Computed values

According to r2SCAN meta-GGA, CsLaCdS$_3$ (Cmcm) has a threshold energy for strong absorption (10 per micrometer) of 3.693 eV, a spectral reflectance at 589 nm of 15.82 %, a 589 nm refractive index of 2.321, a 589 nm extinction coefficient of 0.000, a 193 nm refractive index of 2.089 and a 193 nm extinction coefficient of 1.352.